DFT results

When the 1st TS for Si-O cleavage with OH⁻(aq) as the etching species and the Si(OSiH₃)F₂-OSiH₃ cluster standing in for SiO₂ (4 further explicit waters, etchant at 1 mol/L, associative path; at this point: Si-O forms and H transfer) is calculated with ωB97M-V/SMD//B3LYP-D4, the Wiberg bond index of the Si–O bond to the leaving group is 0.75, the IAO partial charge of the central Si is 2.01 e, the IAO-derived partial atomic charge on the O being displaced is -1.01 e and the bond order (Wiberg) of the nascent Si–O bond is 0.20.